DFT results

Task: estimate the r2SCAN result for a-SiO2/largely crystalline HfO2 with a layer of (Gd,B)Ox, Gd:B = 75:25 (remark: a learned potential made the glass).
Answer: threshold shift -0.361 V, added thickness 2.527 Å and energy per cation from its crystalline oxide -0.140 eV

Q: What does r2SCAN give for a-SiO2/largely crystalline HfO2 with a layer of (Ga,Mo)Ox, Ga:Mo = 75:25 (remark: a learned potential made the glass)?
A: The threshold shift is 0.204 V, the added thickness is 2.715 Å and the energy per cation from its crystalline oxide is 0.231 eV.

Task: estimate the r2SCAN result for a-SiO2/largely crystalline HfO2 with a layer of (Li,Al)Ox, Li:Al = 75:25 (remark: a learned potential made the glass).
Answer: threshold shift -0.633 V, added thickness 1.198 Å and energy per cation from its crystalline oxide -0.407 eV